Simulation summary

r2SCAN+rVV10 predicts that As substituting for Se (site 3 of 4) in HfZrTi2Se8 (P2/m) (1 in 16) has a density of states within about 0.4 eV of the Fermi level of 0.251 states/eV per atom.
DFT (PBEsol) predicts that a neutral C-on-N antisite (next to 5 Ta) in Ta5NbC3N3 (Imm2) (36-atom cell) has a density of states within about 0.4 eV of the Fermi level of 0.348 states/eV per atom.
DFT-LDA predicts that Sr2NbTiO6 (P4/mmm, tetragonal) has a density of states within about 0.4 eV of the Fermi level of 0.192 states/eV per atom.
DFT (PBEsol) gives S substituting for Se (site 2 of 4) in 4H-NbSe2 (P-6m2) (1 in 24) (remark: doubtful) a density of states within about 0.4 eV of the Fermi level of 0.703 states/eV per atom.